With PBEsol ΔSCF on r2SCAN+rVV10 geometries, we obtain for an O atom (in a molecule with no bond to the surface; bonded to H and C; donating an H bond to O) of intact adsorbed hexafluoroacetylacetone (enol) on amorphous SiO<sub>2</sub> surface at a coverage of 4.1 OH per nm² (coverage 0.69 per nm²) (remark: its lab check passed, but had no case like this; one small patch, and a learned potential made the glass; the surface is metastable, as it has a lower form) a binding energy E<sub>b</sub> of the oxygen 1s level with respect to the vacuum level of the surface without adsorbates (calibrated to one measured line) of 539.91 eV and an O 1s chemical shift referenced to the substrate's own O 1s line of 1.75 eV.